r2SCAN run on antiperovskite CuCo3N (1 0 0) finished: surface energy = 2.0 J/m2
PBEsol run on Hf3Co intermetallic [No. 63] finished: bulk modulus = 120 GPa
r2SCAN+rVV10 run on TiHfCN [No. 160] finished: net magnetic moment = 0.0 μB/atom
r2SCAN+rVV10 run on GaCdAsS [No. 160] finished: density-of-states mass of the electrons = 0.08 mₑ, density-of-states mass of the holes = 1.01 mₑ, electrons' least distance to the next band, among the states near their edge = 1.05 eV, electron mass in the lightest direction = 0.08 mₑ, electron mass in the heaviest direction = 0.12 mₑ, distance from the electrons' edge to the other spin's = 0.00 eV
r2SCAN+rVV10 run on Nb2NdO6F [No. 74] (remark: 4f moments left out) finished: net magnetic moment = 0.0 μB/atom
r2SCAN run on scandium hafnium silicide Sc3HfSi8 [No. 25], (1 1 3) slab finished: surface energy = 1.5 J/m2
r2SCANh run on Al7InLa7SbO24 [No. 1] finished: calculated band gap = 5.2 eV
r2SCAN run on silver iridium nitride AgIr7N16 [No. 1] finished: calculated band gap = 0.0 eV
the study of doping limits (r2SCAN, against HSE06's band edges) run on defect chalcopyrite Al2ZnTe4 finished: n-type doping limit below the conduction-band bottom = 0.642 eV, p-type doping limit above the valence-band top = 0.53 eV
r2SCAN run on LaPt5Ge2 [Immm], (110) surface finished: surface energy = 1.0 J/m2
r2SCAN+rVV10 run on Ga2GeSe [No. 122] finished: shear modulus = 36 GPa, Young's modulus = 90 GPa
r2SCAN run on zirconium nitride Zr7N8 [No. 2] finished: net magnetic moment = 0.0 μB/atom
r2SCAN run on Mg36TcIr17 intermetallic [No. 123] finished: net magnetic moment = 0.0 μB/atom
RPA, on RPBE's structures run on hafnium rhodium boride HfRh3B [No. 221], (1 0 0) slab finished: adsorption energy of CO in the RPA = -1.69 eV
HSE06 run on Al4CdSb4Te [No. 160] finished: calculated band gap = 1.8 eV
r2SCAN run on iron cobalt boride FeCo2B [No. 62], fluorine interstitial finished: binding energy of one added F atom = -0.61 eV, volume that one added F atom takes up = 12.6 Å³, change of the cell's net moment with one F atom added = 0.85 μB
r2SCAN run on strontium nickel antimonide Sr2Ni9Sb [No. 65] (remark: the magnetic order is undecided) finished: net magnetic moment = 0.2 μB/atom
PBEsol run on ScHf2N3 [P-3m1] finished: calculated band gap = 0.0 eV
HSE06 run on gold indium selenide AuInSe2 [No. 121] finished: calculated least direct gap = 2.72 eV, calculated band gap with spin-orbit coupling = 2.22 eV
PBEsol run on Y6Ni2Cu intermetallic [No. 71] finished: formation energy = -0.2 eV/atom
r2SCAN run on Heusler SnNi2Sc [No. 225] finished: shear modulus = 59 GPa, Young's modulus = 155 GPa
r2SCAN+U run on Li4Co3MnP4O16 [No. 6] finished: shear modulus = 52 GPa, Young's modulus = 134 GPa
an estimate of Ce³⁺'s light (r2SCAN+U ΔSCF and a learned potential's force constants, scaled to measurement) run on barium gallium selenide Ba5Ga4Se10 [No. 42] finished: estimated energy of Ce³⁺'s 5d-4f emission = 2.45 eV
r2SCAN run on chromium gallium nitride Cr3GaN [No. 115], neutral nitrogen-site vacancy, N-rich limit finished: formation energy = 2.4 eV
r2SCAN run on lutetium selenide Lu2Se [No. 194] finished: shear modulus = 46 GPa, Young's modulus = 111 GPa
r2SCAN run on yttrium aluminum telluride Y2AlTe [No. 166] finished: bulk modulus = 58 GPa
r2SCAN run on Hf3C2N [No. 164] finished: formation energy = -1.4 eV/atom
the study of doping limits (r2SCAN, against HSE06's band edges) run on ordered ZnSe0.8S0.2 [No. 160] finished: n-type doping limit below the conduction-band bottom = -0.10 eV, p-type doping limit above the valence-band top = -0.50 eV
r2SCAN run on La3Pt4Zn7 intermetallic [No. 71] finished: calculated band gap = 0.0 eV
r2SCAN+rVV10 run on tetragonal Na3SbS4 [P-421c] finished: bulk modulus = 26 GPa
HSE06 run on Al5Sb3Te3 [No. 8] finished: calculated band gap = 1.7 eV
r2SCAN run on Cr3Ir7 intermetallic [No. 38] finished: net magnetic moment = 0.0 μB/atom